one-shot HSE06 on r2SCAN+rVV10 orbitals and geometries predicts that a free-standing (10-10) film of 6 cation layers cut from wurtzite (P63mc) AlN (2×1 cell, with 4 H2O taken up on each face per 31 Å² cell) (remark: not checked against measurements) has an energy relative to bulk wurtzite (P63mc) and isolated H2O at 0 K of -371.3 meV per cation.